Compound, Space group, System, Method, Remark, Result, observed
tantalum pentoxide, Cmmm, "H incorporated on the O sublattice (H(O)) (site 1 of 3), 1-in-20 replacement", DFT-PBE, doubtful: it includes the strain energy of another functional's geometry, substitution energy 4.28 eV, -
TiHfSr2O6, I4/m, -, DFT-PBEsol, doubtful, hole mass (harmonic mean over directions) 1.912 m_e, -
MoNbS2Se2, P3m1, "W incorporated on the Mo sublattice (W(Mo)), 1-in-4 replacement", DFT-PBE, doubtful, density of states within about 0.4 eV of the Fermi level 0.378 states/eV per atom, -
NiTaSi2(100), Pmn2_1, 8.2 Å slab, DFT-PBE, -, density of states within about 0.2 eV of the Fermi level 0.435 states/eV per atom, -
GaInS2, P3m1, "isolated sheet, 1 monolayer", PBE+D3(BJ), doubtful, electron affinity 4.20 eV, -
Al2GaInO6(10-10), P-3m1, 8.2 Å slab, DFT-PBEsol, -, mean distance to the nearest neighbour 1.882 Å; distance between the film's outermost nuclei 7.742 Å; shortest distance between two atoms 1.730 Å, -
GeSi5N8, R-3m, "neutral N vacancy (next to 1 Ge and 3 Si), 28-atom cell, from the pure elements", DFT-PBE, -, defect formation energy 3.96 eV, -
Ge5Si3C4, Pm, -, PET-MAD-S 1.6 (machine-learned potential), -, bulk modulus 124 GPa, -
stannite CZTS, -, "neutral vacancy on the Sn sublattice (V(Sn)), 32-atom simulation cell, with respect to the elemental phases", PW91, doubtful: it includes the strain energy of another functional's geometry, defect formation energy 2.96 eV, -
rutile titanium dioxide(110), P4_2/mnm, 6.5 Å slab, r2SCAN+rVV10, -, calculated smallest direct gap 2.820 eV, "bulk TiO2 (rutile, P42/mnm): smallest direct gap = 3.2 eV"
InGaZnO4, R3m, "neutral Ga-on-Zn antisite, 28-atom cell, from the pure elements", MACE-MPA-0 (machine-learned potential), -, defect formation energy -0.75 eV, -
Al2CTe(11-20), R3m, 7.2 Å slab, DFT-PBEsol, -, mean distance to the nearest neighbour 2.092 Å; distance between the film's outermost nuclei 6.570 Å; shortest distance between two atoms 1.860 Å, -
zirconium germanate(100), I-4m2, 7.7 Å slab, optB86b-vdW, -, electron affinity 4.21 eV, -
Pt2Cd3InZn2, I4mm, -, DFT-PBEsol, -, volume 17.5 Å³ per atom, -
TaNbP2, Imm2, "(100) surface, 5.0 Å film", DFT-r2SCAN, doubtful: it includes the strain energy of another functional's geometry, surface energy 2.86 J/m², -
PbRh6Ge, P-6m2, "neutral vacancy on the Rh sublattice (V(Rh)) (site 1 of 2), 24-atom supercell", DFT-PBE, -, density of states within about 0.4 eV of the Fermi level 1.027 states/eV per atom, -